Calculated properties

[r2SCAN with HSE06 band edges] 4H-SiC (P63mc), interstitial As (remark: a lower state may be missing; the guest may have taken a host atom's site; the host's gap may be too narrow): double donor level (+2/+1) above Ev = 1.16 eV, double donor level (+2/+1) below Ec = 1.98 eV, donor level (+1/0) above Ev = 2.38 eV, donor level (+1/0) below Ec = 0.76 eV, acceptor level (0/-1) below Ec = 0.42 eV
[HSE06] hafnium orthosilicate (No. 141), Mn dopant on a Hf site (Mn_Hf), charge +1, spin 2, about Cs symmetry, nucleus: O with 1 Si at 1.57 Å and 1 Hf at 2.07 Å, 2.74 Å from the atom with the most spin (remark: the ground state is unsure): ¹⁷O principal hyperfine coupling constant (smallest in magnitude) = -0.01 MHz, ¹⁷O HFC principal value Aii (second largest in magnitude) = -0.28 MHz, largest-magnitude principal value of the ¹⁷O hyperfine tensor = -16.6 MHz, core-polarization contribution to the ¹⁷O isotropic hyperfine coupling constant = 4.40 MHz
[HSE06 on r2SCAN geometries] amorphous multicomponent oxide with In, Ga and Zn cations in a mole ratio of 2:3:1, O atom (neighbours Ga at 1.84 Å (which has 4 O), In at 2.17 Å (5 O), In at 2.45 Å (5 O), In at 2.47 Å (6 O); 2.49 Å from the defect) at an O vacancy holding two H (charge 0; as two H on metals; the missing O was bonded to 1 In and 2 Ga; nearest metals Ga at 1.8 Å, In at 2.2 Å, Ga at 2.4 Å, Ga at 3.4 Å and Ga at 3.8 Å) (remark: such values missed their lab check; a learned potential made the glass): C_Q(¹⁷O) = 2.69 MHz, EFG tensor asymmetry = 0.81
[r2SCAN] amorphous indium zinc oxide with an atomic In:Zn ratio of 1:3, O atom (bonded to 4 Zn; 3.44 Å from the defect) at an O vacancy (charge +2; the missing O was bonded to 4 Zn; nearest metals Zn at 2.2 Å, Zn at 2.4 Å, Zn at 2.5 Å, Zn at 2.8 Å and Zn at 3.5 Å) (remark: such values missed their lab check; a learned potential made the glass): C_Q(¹⁷O) = -1.40 MHz, EFG tensor asymmetry = 0.69
[transition-state theory on HSE06-D3(BJ)//r2SCAN+rVV10 with a ωB97M-V cluster correction] OH/Si(111) at 1 ML coverage (one OH on every topmost Si), etch step (*Si)3Si(OH) + HF(g) + HF(g) → (*Si)3SiF + HF(g) + H2O(g) (HF replacing OH, with a second HF as the proton's relay), 1.15 nm² cell (remark: r2SCAN+rVV10 missed its lab check on barriers; a higher saddle may lie on the way; the products lie above the transition state): log10 of the rate constant in s⁻¹ for reaction from the adsorbed state at 25 °C = -6.1, log10 of the rate constant in s⁻¹ for reaction from the adsorbed state at 250 °C = 2.0, log10 of the rate constant in s⁻¹ for reaction from the adsorbed state at 600 °C = 6.3
[HSE06 on r2SCAN geometries] amorphous In-Ga-Zn oxide (In:Ga:Zn = 2:1:3), In atom (bonded to 5 O; to 6 O without the defect; 3.33 Å from the defect) at interstitial H (charge +1; as a hydroxyl; nearest metals In at 2.6 Å, Ga at 2.6 Å, In at 2.7 Å, In at 3.1 Å and In at 3.2 Å) (remark: such values missed their lab check, which had only other elements; a learned potential made the glass; includes a lasting rearrangement of the glass): quadrupole coupling constant C_Q of ¹¹⁵In = -387 MHz
[optB88-vdW//rev-vdW-DF2] MoO₂(C5H7O2)2 on the Mo(321) surface precovered with 5.4 Al per nm², 1.67 nm² cell, acac: acetylacetonate (remark: the same calculation in rev-vdW-DF2 missed its lab check on clean surfaces; an adsorbed state may be short-lived; the clean surface was searched harder than the layer): shift in adsorption energy vs. the clean surface (positive if weaker) = 0.82 eV
[r2SCAN+rVV10] low-cristobalite SiO₂(101) (single-silanol coverage: 4.9 nm⁻²), band of the O-H stretch of hydrogen-bonded OH bonded to Si (the higher in wavenumber of 2 such; one mode per cell) at the reacting site before the step O-Mo(NMe2)3* → O-MoH(NMe2)2* + MeN=CH2 (earlier: Mo(NMe2)4 binds at O-H and loses NMe2 as HNMe2), 1.6 nm² cell (remark: such values missed their lab check in r2SCAN+rVV10): harmonic frequency ω = 3544 cm-1, harmonic wavenumber after deuteration (H → D) = 2582 cm-1
[transition-state theory with Eckart tunneling on PBE0-D3(BJ)//ωB97X-D3(BJ)] homogeneous gas-phase protolytic reaction between Hf(CH₃O)₃(NH₂) and NH₃ producing Hf(CH₃O)₂(NH₂)₂ and CH₃OH (remark: the same calculation in ωB97M-V missed its lab check on rates): log₁₀ of the second-order rate constant (cm³ molecule⁻¹ s⁻¹) in the infinite-pressure limit at 100 °C = -18.7, log₁₀ of the second-order rate constant (cm³ molecule⁻¹ s⁻¹) in the infinite-pressure limit at 200 °C = -17.2, log₁₀ of the second-order rate constant (cm³ molecule⁻¹ s⁻¹) in the infinite-pressure limit at 300 °C = -16.5, log₁₀ of the second-order rate constant (cm³ molecule⁻¹ s⁻¹) in the infinite-pressure limit at 400 °C = -16.0
[HSE06 on r2SCAN geometries] amorphous In-Zn oxide (In:Zn = 5:1), O atom (bonded to 2 In and 1 Zn; 3.48 Å from the defect) at interstitial H (charge -1; as H on metal; nearest metals In at 1.8 Å, In at 2.3 Å, In at 2.5 Å, In at 3.1 Å and In at 3.1 Å) (remark: such values missed their lab check; a learned potential made the glass; usually not the lowest form at this charge; includes a lasting rearrangement of the glass): C_Q(¹⁷O) = 4.63 MHz
[HSE06 on r2SCAN geometries] amorphous Ga-Zn oxide (Ga:Zn = 2:1), O atom (bonded to 2 Ga and 1 Zn; 3.30 Å from the defect) at interstitial H (charge +1; as a hydroxyl; nearest metals Ga at 2.3 Å, Zn at 2.4 Å, Ga at 2.5 Å, Ga at 2.5 Å and Zn at 2.6 Å) (remark: such values missed their lab check; a learned potential made the glass): C_Q(¹⁷O) = 5.70 MHz
[transition-state theory on HSE06-D3(BJ)//r2SCAN+rVV10] (2×1) phase of H-capped Si(001), reaction Ga(CH3)3(g) + H* → Ga(CH3)2* + CH4(g) (exchange with a surface group; the two bonds swap partners) at a surface Ge atom next to Si, 2.36 nm² cell (remark: not checked against measurements): log_10 r for barrier crossing from the gas phase (r in s⁻¹ per unoccupied site, p = 1 Torr, T = 400 °C) = -2.1, log_10 r for barrier crossing from the gas phase (r in s⁻¹ per unoccupied site, p = 1 Torr, T = 600 °C) = -1.3, log_10 r for barrier crossing from the gas phase (r in s⁻¹ per unoccupied site, p = 1 Torr, T = 800 °C) = -0.7, log_10 r for barrier crossing from the gas phase (r in s⁻¹ per unoccupied site, p = 1 Torr, T = 1000 °C) = -0.3, log10 of the rate constant (s⁻¹) for reaction from the adsorbed state at 400 °C = 5.4, log10 of the rate constant (s⁻¹) for reaction from the adsorbed state at 600 °C = 7.0
[HSE06] zinc(II) oxide, Li–Mg defect pair (Li_Zn–Mg_Zn), charge 0, spin 1/2, about Cs symmetry, nucleus: Zn with 4 O at 1.93 to 2.02 Å, 2.02 Å from the atom with the most spin (remark: the isotropic part lacks core polarization): zinc-67 hyperfine interaction along the principal axis of weakest coupling = -14.7 MHz, ⁶⁷Zn principal hyperfine coupling constant (intermediate in magnitude) = -21.9 MHz, principal component of A(⁶⁷Zn) with the largest absolute value = -22.2 MHz
[r2SCAN+rVV10] Ru(EtCp)2 adsorbed on bare In0.5Ga0.5As(110), coverage 0.51 per nm², intact (remark: this method missed its lab check; the alloy is an ordered stand-in): adsorption energy (negative if bound) = -1.01 eV
[RPBE] Zn diffusion along the Σ3 (112)[1-10] symmetric tilt grain boundary in fcc Rh (remark: the same calculation in r2SCAN missed its lab check): Q along [11̄0] (formation + migration) = 2.20 eV, Q along [111̄] (formation + migration) = 2.22 eV
[HSE06] germanium, In–N defect pair (In_Ge–N_Ge), at the measured lattice, charge 0, C3v symmetry: mean N–Ge distance over 3 neighbors of the defect N atom in a 64-site cell with one k-point = 2.058 Å
[r2SCAN+rVV10] GaN(101̄0) with all Ga on-top sites singly occupied by OH and all N on-top sites by H, band of the torsion of OH bonded to Ga (5 modes per cell), 1.0 nm² cell: ω_harm (lowest mode of the band) = 486 cm-1, maximum harmonic wavenumber among the band's modes = 502 cm-1
[a mean-field microkinetic model on rev-vdW-DF2 (worse than guessing on published processes)] thermal ALD of Co on Co(0001) using Co(acac)2 and Al(CH₃)₃, doses: 10 Pa for 2 s then 100 Pa for 10 s, with 5 s purges, acac: acetylacetonate (remark: this model missed its lab check; may miss an oxide, with no Hubbard U; the model has no sink for the precursor's carbon, so any that stays limits growth; saturation is unsure, as dense layers rebuild the surface; no growth of Co, with solid C favoured; that may be false, as this functional puts deposition too far uphill): net growth per cycle (GPC) of Co at 100 °C = 0.00 atoms/nm², net growth per cycle (GPC) of Co at 200 °C = 0.00 atoms/nm², net growth per cycle (GPC) of Co at 300 °C = 0.00 atoms/nm², net growth per cycle (GPC) of Co at 400 °C = 0.00 atoms/nm²
[TASK on r2SCAN geometries] MgZnO₂ in space group Pmc2₁ doped to 1.3×10²¹ cm⁻³ with Hf on the Mg sublattice (6.25% of sites), ordered alloy, periodic array of neutral dopants, at the undoped r2SCAN lattice, no spin-orbit coupling (remark: not checked against measurements): rms electron–impurity matrix element times supercell volume at momentum transfer 0.74 Å⁻¹, 1.26 eV from the band edge = 75 eV Å³
[RPBE] W monomer on Ta(110) with a quarter of the first-layer atoms replaced by Mo (remark: the same calculation in r2SCAN+rVV10 missed its lab check on metal adatoms; the added element's arrangement is assumed): adsorption energy relative to the free atom (negative = bound) = -6.255 eV
[HISS + transition-state theory with r2SCAN prefactors] interstitial H in amorphous In-Hf-Zn oxide (In:Hf:Zn = 3:1:2), mean over sites (remark: a learned potential made the glass; not checked against measurements; leaves out hops that are too fast for the theory, which lowers the mean): log10 of the intersite proton jump rate in Hz at 400 °C, lowest-barrier hop between O sites, charge state +1 = 8.2
[PBEsol on HSE06 geometries] monoclinic ZrO2 (P21/c), Ta on Zr's site next to interstitial O, charge 0, spin 1/2, about C1 symmetry, nucleus: Zr with 8 O at 2.05 to 2.39 Å, 2.19 Å from the atom with the most spin (remark: this charge is never the stable one): quadrupole interaction constant eQV_zz/h for zirconium-91 = 20.8 MHz, Voronoi atomic spin population ρ = -0.011 electrons
[HISS] V_O near the interface of orthorhombic Hf₀.₅Zr₀.₅O₂ with its (100) face on amorphous Al₂O₃, 2.3 Å into the amorphous Al2O3 from interface 1, at a site bonded to 3 Al, Fermi level at the VBM of orthorhombic Hf0.5Zr0.5O2, against O2 molecules (remark: one site in one model; a lower structure may be missing; not checked against measurements): E_form(q = +2) = -2.64 eV
[r2SCAN] hafnium zirconate (No. 7), N–Ta defect pair (N_O–Ta_Hf), polar orthorhombic phase, Hf and Zr in alternate (001) planes, charge -2, on the O site with 2 Hf at 2.13 to 2.25 Å and 2 Zr at 2.13 to 2.26 Å (remark: such values missed their lab check): initial-state O 1s core-level binding energy shift relative to the pristine crystal for an atom 3.1 Å from the defect center = -0.28 eV, initial-state O 1s core-level binding energy shift relative to the pristine crystal for an atom 3.2 Å from the defect center = -0.32 eV, initial-state O 1s core-level binding energy shift relative to the pristine crystal for an atom 3.4 Å from the defect center = -0.23 eV, initial-state O 1s core-level binding energy shift relative to the pristine crystal for an atom 3.6 Å from the defect center = -0.28 eV, initial-state O 1s core-level binding energy shift relative to the pristine crystal for an atom 4.5 Å from the defect center = -0.43 eV
[r2SCAN] zirconium monocarbide (No. 225), Nb dopant on a Zr site (Nb_Zr): Bader charge on Nb = 1.91 e, atomic magnetic moment of niobium = 0 Bohr magnetons, trace of the relaxation volume tensor = -4.3 Å³, shortest Nb-C interatomic distance = 2.30 Å
[optB88-vdW//rev-vdW-DF2] the reaction Ir(acac)3(g) + 3/2 SiH4(g) → Ir(s) + 3/2 SiH3OC(CH3)(CHC(CH3)(O))(g) + 3 C2H4(g) + 3/2 CO2(g), acac: acetylacetonate (remark: this method missed its lab check, putting depositions too far uphill): ΔEel for the reaction = 0.57 eV, free energy change of the reaction at 200 °C, 1 bar of each gas = -2.45 eV, free energy change of the reaction at 300 °C, 1 bar of each gas = -3.05 eV, free energy change of the reaction at 400 °C, 1 bar of each gas = -3.64 eV
[B3LYP-D4/C-PCM] aqueous Si-O bond cleavage by H₃PO₄ in the silylated oxide or low-k film cluster model SiH(CH₃)₂-OSiH₃, 3 further explicit waters, etchant at 1 mol/L, direct path with no adduct (remark: this method missed its lab check): free energy difference at 25 °C between the two points that fix the ωB97M-V barrier (upper minus lower) = 96.3 kJ/mol
[optB88-vdW//rev-vdW-DF2] reaction Pt(CH3)3(Cp)* → Pt(CH2)(CH3)2(Cp)* + H* on Si-terminated PtSi(011) (axes b < a < c) precovered with 17.7 Pt per nm², 1.58 nm² cell (remark: the same calculation in rev-vdW-DF2 missed its lab check on clean surfaces' barriers; the barrier may be far too high, as the path may not begin at the reactant's lowest pose; it binds differently on the clean surface): ΔETS relative to the clean surface (gas-phase reference for both) = -1.54 eV
[r2SCAN+rVV10] short-circuited MIM structure (insulator: wurtzite Al₀.₈₆Sc₀.₁₄N(0001), electrodes: MoSi₂(110)), 8 cation planes thick, ordered alloy with zigzag chains of the rarer cation, tetragonal MoSi2 strained to fit the film, abrupt single-domain model, at the interface that the polarization points away from (remark: not checked against measurements; the electrode is strained by up to 7.5%; an electrode reconstructed): areal density of contacts between scandium in the film and molybdenum in the electrode = 3.3 per nm², shortest Sc(film)–Mo(electrode) distance = 3.46 Å, interatomic distance averaged over Sc(film)···Mo(electrode) contacts = 3.55 Å
[rev-vdW-DF2] β-Si₃N₄(0001) with NH₂ and NH coverages of 6.0 and 6.0 nm⁻², band of the Mo-N stretch of N bonded to Mo and Si (mixed with the Si-N stretch of N bonded to Mo and Si; twist of NH2 bonded to two Si; one mode per cell) at the reacting site before the step N-MoF5* + N2H4 → N-MoF4(NHNH2)* + HF (earlier: MoF6 binds at N-H and loses F as HF; one surface proton had also moved), 1.5 nm² cell (remark: such values missed their lab check in r2SCAN+rVV10): harmonic frequency ω = 1069 cm-1
[DD-RSH-CAM] MgZn7Se8 (F-43m), C on Mg's site, an ordered alloy (remark: a further charge may be stable): most positive stable charge state = 2 e, q_min (lowest stable charge state) = 0.00 e
[PBEsol on HSE06 geometries] cubic diamond (carbon), substitutional Ag (Ag_C), charge -2, spin 1/2, about Cs symmetry, nucleus: C with 4 C at 1.49 to 1.56 Å, 1.49 Å from the atom with the most spin, mean of 3 alike: isotropic ¹³C hyperfine coupling constant = -11.3 MHz, axial component b of the carbon-13 hyperfine tensor (A∥ = a + 2b) = -0.69 MHz, Voronoi atomic spin population ρ = 0.003 electrons